LaSSeY (space group #160) by DFT-PBEsol → bulk modulus 87 GPa
RbMgIrCl6 (space group P312) by DFT-PBEsol → wavenumber of the lowest-lying optical phonon at the Brillouin zone centre (negative if imaginary) 54.86 cm⁻¹
(101) AlGaSe4Sr surface (space group #125), 4.8 Å slab by HSE12 → calculated direct gap Eg,dir 3.840 eV
InBr3 (space group C2/m), sheet, 2 layers by rev-vdW-DF2 → ionization potential 7.36 eV
MoSi2V5 (space group #115), Fe(V) defect (site 1 of 2), substitution level 1/20 by r²SCAN+rVV10 → DOS within ~0.4 eV of EF 0.868 states/eV per atom
FePt2Ti (space group #123), Ru(Fe) defect, substitution level 1/8 by DFT (LDA) → DOS within ~0.4 eV of EF 0.688 states/eV per atom, spin polarization P close to the Fermi level -57.90 %, total magnetic moment per cell 14.73 μ_B, maximum spin magnetic moment on a single atom 2.295 μ_B
SrCa5SSe3Te2 (space group Cm) by SevenNet-0 (machine-learned potential) → bulk modulus 43 GPa
AlCoIrV (space group #216) by PBEsol+DMFT → largest long-lived d-shell local moment in the paramagnetic state 1.195 μ_B, maximum short-time (τ = 0) d-shell moment 1.850 μ_B
La4PdPt7Ag2Ga6 (space group I-42m) by PET-OMat-S (machine-learned potential) → formation enthalpy -0.86 eV/atom
(001) CIn2Ti4 surface (space group #141), 19.1 Å slab by BLYP → DOS within ~0.2 eV of EF 1.022 states/eV per atom
Cd7HgS7Se (space group R3m), neutral S vacancy (site 1 of 7), 48-atom cell, from the pure elements by DFT-PBEsol → formation energy 2.74 eV
L10 IrNb, Sn(Ir) defect, substitution level 1/16 by DFT-HSE06 → DOS within ~0.4 eV of EF 0.571 states/eV per atom
MgSe4W (space group #13) by TPSS → DOS within ~0.4 eV of EF 0.281 states/eV per atom
(010) Au3Pd2Sn2 surface (space group #12), 5.2 Å slab by HSE12s → work function 4.66 eV
MgCu5 (space group C2/m), (100) surface, 3.9 Å film by SG4 → calculated band gap 0.00 eV
aluminum orthovanadate (space group #216), Ge(V) defect, substitution level 1/4 by DFT-PBEsol → ΔE_sub 5.24 eV